Computed values

1. CuIn2Se3Br (space group P1): MACE-MPA-0 (machine-learned potential) volume per atom 29.1 Å3/atom
2. Mn2CO4 (space group Fddd): PBE+U volume per atom 10.1 Å3/atom